Calculated properties

Vacancy-mediated copper diffusion in NiSi in Pnma (Ni-site species + V_Ni pair, cell setting with b < a < c) was studied in RPBE on r2SCAN geometries (remark: the same calculation in r2SCAN missed its lab check), where its activation energy of diffusion at a fixed vacancy concentration equals 2.14 eV. the H2O/2OH defect from one additional water molecule in amorphous In-Ga-Zn-O (cation composition 4:2:3) (charge 0, as two hydroxyls, with O bonded to Zn at 2.12 Å, In at 2.18 Å, In at 2.21 Å, and O bonded to In at 2.19 Å, In at 2.25 Å, In at 2.43 Å) was studied in r²SCAN (remark: a learned potential made the glass), where its highest harmonic wavenumber of the defect's atoms, with the host held equals 3454 cm-1 and its mean Bader charge of that O equals -1.29 e.